First-principles data

## Ag5Sb4 in I4/mmm
r²SCAN results
L*: 83
a*: 3
b*: 0.00
CIELAB chroma: 3

## Rb4Ce3ScSe8 in R-3m
r2SCAN+rVV10 results
E_above_hull: 21 meV per atom
E_coh: 4.60 eV atom⁻¹
ρ: 4.74 g/cc

## intermetallic ScMgRu in Cmcm
r²SCAN results
scandium 3d occupation number per atom: 1.9
scandium 3d band centre (filled states only, Fermi level at zero): -1.77 eV
ruthenium 4d occupation number per atom: 7.8
ruthenium 4d band centre (filled states only, Fermi level at zero): -1.69 eV

## lutetium zirconium oxide (Lu4Zr3O12) in P1
r²SCAN results
oxygen 2p occupation number per atom: 4.9
centre of gravity of the occupied O 2p states with respect to the top of the valence band: -2.09 eV